DFT results

## clean W(110) surface, reaction HfCl4 → HfCl3* + Cl* at a full inhibitor layer of isopropanol (bound by iPrOH → C3H7O* + ½ H2; 4.0 per nm²), less one molecule per cell,, slab cell with a surface area of 1.48 nm²
r2SCAN+rVV10 results
remark: an unconfirmed saddle
reacting Hf–Cl bond distance at the saddle point: 2.89 Å
reacting Cl–W bond distance at the saddle point: 2.82 Å